LiCuHgSnTe4 (I-4) by r2SCAN => E_f -0.4 eV atom⁻¹
cubic MgSn₃ (Pm-3m, No. 221) by PBEsol => minimum optical phonon frequency ω_min at the Γ point (imaginary modes negative) 41.80 1/cm
BaP2O4H4 (Ccce), +0.5% uniaxial strain along [001] by HSE06+D3(BJ) => computed min. direct gap 6.719 eV, hole effective mass (harmonic mean over directions) 1.610 mₑ
tetragonal Mg₂Cd₃S₄Se (I-4m2, No. 119), in the unit cell of Mg₂Zn₃S₄Se by HSE06 => computed VBM–CBM gap 3.2 eV
monoclinic AlCu₇ (P2/m, No. 10) by EAM (force field) => mean atomic volume 12 Å^3/atom
In4AlP4Sb (Imm2), at 2 GPa by MGGAC (remark: doubtful) => imaginary refractive index (589 nm) 0.104
CoNiZnO4 (Imma), on the lattice of CoPdZnO4 by PBEsol => total magnetic moment per atom 0.1 μB/atom
trigonal YGeTaO₆ (P312, No. 149), -2% equibiaxial strain in (0001) by PBEsol => computed VBM–CBM gap 3.7 eV